At the r2SCAN level, BeO in P6₃mc, #186 (wurtzite structure, in shear on (0001) along [1-100], other stresses relaxed) shows a normal strain ε_n across the shear plane at γ = 21% of 1.4 %, a normal strain ε_n across the shear plane at γ = 24.5% of 1.8 %, a normal strain ε_n across the shear plane at γ = 28% of 2.1 % and a normal strain ε_n across the shear plane at γ = 31.5% of 2.6 %. At the TASK level, an O vacancy with added NH near the interface of amorphous Al2O3 on β-Ga2O3(-201) (1.1 Å into the amorphous Al2O3 from interface 1) (remark: one site in one model; one charge is only metastable; the glass itself may hold the carrier; the passivant doesn't stay bonded at the defect; includes a wider rearrangement of the stack; its depth differs with its charge; the same calculation in HSE06 missed its lab check) shows a (+6/+5) charge-state transition level above the valence-band edge of β-Ga₂O₃ of -0.15 eV and a (+5/+4) charge-state transition level above the valence-band edge of β-Ga₂O₃ of -0.10 eV. According to CCSD(T)//ωB97X-D3(BJ), the bimolecular gas-phase exchange TaH₃(CH₃O)₂ + SiH₄ → TaH₄(CH₃O) + SiH₃OCH₃ (remark: not checked against measurements; the saddle lies below the separated products; its basis overbinds saddles with such heavy atoms, so the barrier is probably too low) has an activation enthalpy ΔH‡ at 298 K for the singlet pathway from isolated reactants of 49.2 kJ mol⁻¹. According to LAK on r2SCAN geometries, an O atom (bonded to 3 In, 1 Ga and 1 Zn at 1.96 to 2.47 Å) in amorphous In-Ga-Zn oxide (In:Ga:Zn = 3:2:1) (defect-free, quenched sample 4) (remark: such values missed their lab check; a learned potential made the glass) has a ¹⁷O quadrupole coupling C_Q (eQV_zz/h) of -2.40 MHz. At the RPBE on r2SCAN+rVV10 geometries level, a shorted capacitor of polar (Pca21) Hf0.5Zr0.5O2 (001) between ZrN(110) electrodes (8 cation planes thick, ordered alloy, rock-salt ZrN strained to fit the film, abrupt single-domain model, polarization counted from cubic fluorite) (remark: the same calculation in HSE06 missed its lab check; the electrode is strained by up to 6.4%; an electrode reconstructed) shows a Φ_n (P pointing away from the interface) of 0.96 eV, a conduction-band offset from the electrode Fermi level (P toward the interface) of 0.73 eV, a hole barrier Φ_h at the interface with negative bound polarization charge of 3.19 eV and a φ_Bp at the interface where P points from the film into the electrode of 3.42 eV. According to rev-vdW-DF2, an ordered monolayer of the phosphonic acid C11H23O3P (R-PO(OH)2 → RPO3H* + ½ H2, R = undec-10-enyl) on uncoated TiN(100) substrate (4.48 molecules per nm², 2 per cell) (remark: this kind of calculation missed its lab check; such tilts were far too large) has a mean θ_tilt (tail axis to surface normal) of 42.5 degrees. According to LC-ωPBE-D3(BJ)/SMD//B3LYP-D4, the splitting of the silicon model compound SiH₂(SiH₃)-SiH₃ at the Si-Si bond by the F⁻ anion in water (2 further explicit waters, etchant at 1 mol/L, associative path) (remark: this method missed its lab check; the change with temperature is unreliable; rough, as its top isn't a saddle) has a log10 of the reaction rate per bond in 1/s from the Eyring equation at 80 °C with 1 M etchant of -4.1. At the PBE0-D3(BJ)/SMD//B3LYP-D4 with no outer waters level, the aqueous half-reaction [TiOCl2(OH)2]²⁻ + H2O + H⁺ + e⁻ ⇌ [TiCl2(OH)3(H2O)]²⁻ (remark: the same calculation in ωB97M-V/SMD missed its lab check; the method's mean absolute error on like measurements is 0.38 V) shows a standard half-cell reduction potential versus SHE of -0.55 V. At the optB86b-vdW on r2SCAN geometries level, lithium diffusion by exchange with a vacancy in Ni₃Si in Pm-3m, #221 (on Ni's site, paired with a vacancy of Ni) (remark: not checked against measurements) shows an impurity–vacancy binding energy (positive if attractive) of 0.04 eV. According to ωB97M-V//ωB97X-D3(BJ), the protonolysis reaction TaH₂Cl₃(g) + H₂(g) → TaH₃Cl₂(g) + HCl(g) (remark: this method missed its lab check on transition metals' reaction enthalpies) has an enthalpy of reaction at 298 K of 132.2 kJ mol⁻¹, a ΔG_rxn (100 °C, 1 bar) of 120.1 kJ mol⁻¹, a ΔG_rxn (200 °C, 1 bar) of 116.8 kJ mol⁻¹, a ΔG_rxn (300 °C, 1 bar) of 113.7 kJ mol⁻¹ and a ΔG_rxn (400 °C, 1 bar) of 110.7 kJ mol⁻¹. At the PBEsol level, Hf at the bcc Mo Σ3(110) twist grain boundary (one solute atom per 0.84 nm²) (remark: only its sign in r2SCAN was checked against measurements) shows a solute-induced change in the work of separation per solute atom in the Rice-Wang model, lowest-energy site on either fracture surface (negative = embrittling) of -0.77 eV. According to rev-vdW-DF2, the atomic O adsorbate on the Ti(0001) slab (1.9 O atoms/nm², most stable site) (remark: magnetic, but relaxed without spin) has an O height above the topmost atoms of the clean surface of 1.10 Å, an O–Ti NN distance of 1.93 Å and a q_Bader(O) of -1.23 e. At the r2SCAN with a full core hole level, an O atom (neighbours Zn at 1.93 Å (which has 4 O), Ga at 1.95 Å (4 O), Zn at 2.07 Å (4 O), Zn at 2.16 Å (4 O)) in amorphous gallium-zinc oxide (1:1 Ga:Zn) (defect-free, quenched sample 8, 1 eV broadening, energy scale calibrated to ZnO's measured peak) (remark: such values missed their lab check; a learned potential made the glass) shows a photon energy at which the O K-edge absorption cross section first reaches 0.25 Mb of 532.36 eV, a center of mass of the O K-edge XAS spectrum between 528 and 548 eV of 538.20 eV and an energy position E_max of the only O K-edge XAS maximum of 534.8 eV. At the r2SCAN+rVV10 level, the etch step *GaF3 + *O + HF(g) + H2O(g) → *GaF3-F + *O-H + H2O(g) (HF splitting its H-F bond over GaF3 and O, with H2O as the proton's relay) on fluorinated β-Ga₂O₃(010) with 2.9 terminal and 8.7 bridging F per nm² (1.37 nm² cell) (remark: the saddle covers only a later part of the step; the surface is metastable, as it has a lower form; charges from the smooth valence density) shows a net Bader charge on the Ga atom involved in the reaction at the transition state of 2.10 e and a net Bader charge on the F atom involved in the reaction at the transition state of -0.72 e. At the LC-ωPBE-D3(BJ)/SMD//B3LYP-D4 level, OH⁻-induced splitting of Si(OH)₃-OSiH₃ (SiO₂ model cluster) at its Si–O bond under aqueous conditions (6 further explicit waters, etchant at 1 mol/L, associative path) (remark: this method missed its lab check) shows an overall free-energy barrier ΔG‡ (25 °C, largest climb from the reactants or any earlier minimum) of 60.1 kJ mol⁻¹ and a log10 of the reaction rate per bond in 1/s from the Eyring equation at 25 °C with 1 M etchant of 2.3. According to harmonic transition-state theory on RPBE//rev-vdW-DF2, the reaction Ni(Me-amd)2* → Ni(Me-amd)* + Me-amd* on Al/Ni-terminated NiAl(110) precovered with 5.5 C2H5 per nm² (1.64 nm² cell, Me-amd: N,N'-dimethylacetamidinate) (remark: the barrier may be far too high, as the path may not begin at the reactant's lowest pose; counts from the reactant's rearranged layer; the top may be too high, as its layer is in a higher form than the reactant's; the search may have missed a lower arrangement of the layer; the barrier may be far too high, as the top wasn't joined to the reactant; getting through the layer probably has a higher barrier; no saddle, as the path falls straight to the products; may be too fast, as any rise to the separated fragments isn't counted) has a log10 of the reactive sticking probability at 300 °C, assuming no blocking by the layer of -52.3. At the RPBE ΔSCF on r2SCAN+rVV10 geometries level, an O atom (bonded to C, and to Si of the surface) of intact adsorbed HCHO on bare (010) surface of NiSi (space group Pnma, b < a and b < c) (coverage 0.89 per nm²) (remark: its lab check passed, but had no case like this; the thin slab distorts; the surface is metastable, as it has a lower form) shows a binding energy of the O 1s photoemission line (zero at the Fermi level, calibrated using one measured line) of 531.07 eV. At the r2SCAN+rVV10 level, a single Cr adatom on 4H-SiC(0001), with one H on each top Si atom shows a nearest-neighbor H distance at the lowest-energy site of 2.20 Å, a perpendicular height over the clean surface's highest atom, in the most favorable site of 1.34 Å, an atoms-in-molecules (AIM) charge at the lowest-energy site of 0.22 e and a magnitude of the adatom's Hirshfeld magnetic moment (spin only) at the lowest-energy site of 5.40 μ_B. At the LDA level, tetragonal P42/nmc HfO₂ with Ca substituting 6.25% of the cation sites and charge-compensating vacancies on 3.12% of the O sites (clamped to the polar phase's (001) plane at -2% biaxial strain, in its own lowest orientation, one quasi-random Hf30Ca2O62 cell) (remark: the same calculation in r2SCAN+rVV10 missed its lab check; the tetragonal cell is distorted, and is tetragonal only on average) shows a ΔE vs. polar Pca21 film of -14.5 meV per formula unit. According to r2SCAN+rVV10, the reaction La-O + H2 → La-H + H-O of one molecule with one La-O bond in La₂Si₂O₇ (amorphous) (at one 2.64 Å bond picked as typical, with the attacked La bonded to 8 O, and the leaving O to 1 Si and 3 La at angles of 94°, 98° and 113° to the bond, in the product) (remark: a learned potential made the glass; other bonds change too; the attacked bond doesn't fully break) has a Bader charge on La at the site of attack of 2.18 e, a Bader effective charge of the departing O atom of -1.52 e, a Bader charge q of the attacking H from the incoming molecule of -0.63 e and a QTAIM charge of the transferred H atom of 0.66 e. At the r2SCAN + defect scattering theory level, an added Ir atom in CoSi2 in Fm-3m (having taken the site of one Co, which it pushed off) (remark: not checked against measurements; less reliable, as a host atom has left its site) shows a specific residual resistivity (dilute limit) of 8.25 μΩ cm per at.%. According to BEEF-vdW on rev-vdW-DF2 geometries, an ordered monolayer of the thiol C11H24S (R-SH → RS* + ½ H2, R = undecyl) on clean Al(111) single-crystal surface (4.15 molecules per nm², 2 per cell) (remark: this kind of calculation missed its lab check; such changes were mostly too negative; a thicker slab binds a little more weakly) has a change in work function after coating (Δφ) of -0.75 eV. According to r2SCAN-D4/SMD//B3LYP-D4, HF-mediated aqueous cleavage of the Hf-O bond, doped/mixed HfO₂ cluster model Hf(OH)₃-OZr(OH)₃ (3 further explicit waters, etchant at 1 mol/L, a path on which the metal first binds the new group) (remark: this method missed its lab check; the metal has fewer neighbors than in many solids, so may react far more easily than its film; the metal may hold too few waters; ωB97M-V's barriers on metals are below measured ones; forms with a further bridge, which can be much lower, were left out) has an overall free-energy barrier ΔG‡ (25 °C, largest climb from the reactants or any earlier minimum) of 45.5 kJ mol⁻¹ and a log10 of the reaction rate per bond in 1/s from the Eyring equation at 25 °C with 1 M etchant of 4.8. At the harmonic transition-state theory on optB88-vdW//rev-vdW-DF2 level, the reaction HMe-amd* → Me-amd* + H* on Co(0001) (HMe-amd: N,N'-dimethylacetamidine, Me-amd: N,N'-dimethylacetamidinate) (remark: the same calculation in rev-vdW-DF2 missed its lab check on barriers) shows a 200 °C forward rate constant, log10(k/s⁻¹) of 10.1, a 300 °C forward rate constant, log10(k/s⁻¹) of 10.8, a 400 °C forward rate constant, log10(k/s⁻¹) of 11.3, a log10 of the reverse rate constant in s⁻¹ at 300 °C, per site at unit coverages of 5.1 and a log10 of the reactive sticking probability at 300 °C of 0.0.